Simulation summary

r2SCAN+rVV10 run on clean Ru(0001), reaction HfCp(OMe)3 → C8H13HfO3* + H* (by C-H scission; HfCp(OMe)3 = (cyclopentadienyl)trimethoxohafnium) at a full inhibitor layer of bis(dimethylamino)dimethylsilane (bound by SiMe2(NMe2)2 → SiC6H17N2* + ½ H2; 1.9 per nm²), less one molecule per cell,, 1.57 nm² cell finished: reacting C-H distance at the transition state = 1.46 Å, reacting H-Ru distance at the transition state = 1.74 Å, reacting C-Ru distance at the transition state = 2.17 Å